TPSS predicts that Co₂HfV (P4/mmm) has a net magnetic moment μ of 0.8 Bohr magnetons per atom.
EAM (force field) predicts that TiAl4 (I4/mmm) has an atomic volume of 17 Å³ per atom.
MGGAC gives GaAl2N2Sb (Cm) a DOS within ~0.2 eV of EF of 0.134 states/eV per atom.
PBEsol gives Al₂PSb (Pmc2₁) an atomic volume of 24 Å³ per atom.
r2SCAN gives FeCoNi2 (P4/mmm) (+1% biaxial strain in the (001) plane) a DOS within ~0.2 eV of EF of 0.612 states/eV per atom, a Fermi velocity averaged over the Fermi surface of 3.905 10⁵ m/s, a near-EF spin polarization of -54.45 %, a max. atomic spin moment ms of 3.061 μ_B, an E_strain of 2.216 meV atom⁻¹ and a direction-averaged in-plane stress σip (positive for tension) of 2.926 GPa.
r2SCAN predicts that Nb₃Cu (Pm3̄n) has a K0 of 177 GPa.
PBEsol predicts that Ca₂Mg₃Ag (R3̄m) has a stiffness matrix element C44 of 20.81 GPa, a direction-averaged ωp of 5.158 eV, an in-plane Drude plasma frequency of 5.187 eV, a ħω_p,c of 5.099 eV, a direction-averaged ρλ of 13.76 10⁻¹⁶ Ω m² and a basal-plane resistivity scaling figure of merit (ρ0λ) of 13.44 10⁻¹⁶ Ω m².
r2SCAN predicts that KNa₂Au₃SbP (R3m) has a conduction-band effective mass of 0.16 m₀.
HSE06 gives Ni₃In₂Ge (P6/mmm) (on the lattice of Ni3In2Sn) a DOS within ~0.2 eV of EF of 0.257 states/eV per atom, a near-EF spin polarization of 9.19 % and a max. atomic spin moment ms of 0.307 μ_B.
PBEsol predicts that K₂BaMo₂O₈ (R3̄m) has a G_Hill of 14.11 GPa, a Hill Young's modulus EH of 37.60 GPa, a stiffness matrix element C11 of 51.21 GPa, a stiffness matrix element C12 of 25.73 GPa and a stiffness matrix element C13 of 26.75 GPa.
r2SCAN predicts that Ge₅C (P6̄m2) has a DOS within ~0.4 eV of EF of 0.115 states/eV per atom.
PET-OMAD-S (machine-learned potential) predicts that KCu₄S₃ (P4/mmm) has a K0 of 50 GPa.
r2SCAN predicts that TiTaNbMo₃ (Cmm2) has an atomic volume of 16 Å³ per atom.
PBEsol gives MgZr₂Ti (P4/mmm) (remark: without LO-TO splitting) a top zone-centre optical mode of 253 cm^-1.
r2SCAN+rVV10 predicts that AgCd₂InS₄ (I4̄2m) (at 6 GPa) has an atomic volume of 23 Å³ per atom.
DD-RSH-CAM gives Mg₂CdHgSe₄ (Pm) a calculated band gap of 2.3 eV.
r2SCAN predicts that Ir4PdAuZn6 (I4/mmm) (+2% uniaxial strain along [001]) has a mean lateral strain ε_lat of -0.755 %.
PBEsol predicts that Nb₂VMn₃ (P4/mmm) (+2% biaxial strain in the (110) plane) (remark: without LO-TO splitting) has a top zone-centre optical mode of 323 cm^-1.
PBEsol gives Ti₂PtAl₃ (R3̄m) an E_form of -0.7 eV/atom.
r2SCAN predicts that Cs₃LaY₂S₆ (Cm) (on the lattice of Cs3LaSc2S6) has a softest optical mode frequency at q = 0 (negative if unstable) of 63.89 cm^-1, a ⟨ε∞⟩ of 4.726 and a zero-frequency electronic refractive index (directional average) of 2.174.
MS2 predicts that ScTiSnN (P6₃mc) (remark: doubtful: it includes the strain energy of another functional's geometry) has an E_form of -1.3 eV/atom.
r2SCAN+D3(BJ)-ATM predicts that Cd₂ZrO₄ (Pbam) has a conduction-band effective mass of 0.29 m₀.
BEEF-vdW predicts that Y₂ZrO₃ (I4/mmm) has an atomic volume of 14 Å³ per atom.
PET-OMAD-S+D3(BJ) (machine-learned potential) gives cubic BAs (-2% uniaxial strain along [001]) an E_strain of 3.334 meV atom⁻¹ and a stress along the uniaxial loading direction (positive for tension) of -3.980 GPa.
N12 predicts that CrHfAs₂ (P3̄m1) (-2% biaxial strain in the (0001) plane) has an atomic volume of 16 Å³ per atom.
HSE06 predicts that RbK₄CuO₂Te (P4/mmm) (on the lattice of RbK4CuO2Se) has a calculated band gap of 2.6 eV.
HSE06 gives RbLiGa2S4 (I-4) (remark: without LO-TO splitting) a top zone-centre optical mode of 369 cm^-1.
HSE06 gives Sc₃Zn₂Ga (P3̄m1) (-0.8% biaxial strain in the (0001) plane) (remark: without LO-TO splitting) a top zone-centre optical mode of 242 cm^-1.
MACE-MPA-0 (machine-learned potential) gives In₅PSb₄ (R3m) (+3% biaxial strain in the (0001) plane) an E_strain of 16.28 meV atom⁻¹ and a direction-averaged in-plane stress σip (positive for tension) of 2.456 GPa.
Stillinger-Weber (force field) gives Hg₄CdSe₄Te (Imm2) a G_Hill of 18.92 GPa, a Hill Young's modulus EH of 50.30 GPa, a ν_VRH of 0.329, a longitudinal acoustic velocity (polycrystalline average) of 3.102 km s⁻¹, a polycrystalline shear wave velocity of 1.565 km s⁻¹ and a θD^el of 169.6 K.
HSE06 predicts that Ti₂ZrVGe₂ (P4̄m2) (-1.5% biaxial strain in the (001) plane) has a DOS within ~0.2 eV of EF of 0.626 states/eV per atom, an E_strain of 6.615 meV atom⁻¹ and a direction-averaged in-plane stress σip (positive for tension) of -4.360 GPa.
vdW-DF-cx gives NiPdAg2O4 (P2/m) an atomic volume of 13 Å³ per atom.